First-principles data

Within harmonic transition-state theory on optB88-vdW//rev-vdW-DF2, the transfer of one hydrogen atom from NH$_3$* to the surface, leaving NH$_2$*, on Ir(111) initially covered with 1.9 EtCp groups/nm² (in-plane cell area 1.61 nm²) (remark: the same calculation in rev-vdW-DF2 missed its lab check on clean surfaces' barriers) is found to have a log10 of the forward rate constant in s⁻¹ (200 °C) of 1.1, a log10 of the forward rate constant in s⁻¹ (300 °C) of 3.1, a log10 of the forward rate constant in s⁻¹ (400 °C) of 4.5 and a log10 of the backward rate constant in s⁻¹ (300 °C, per site at unit coverages) of 6.8.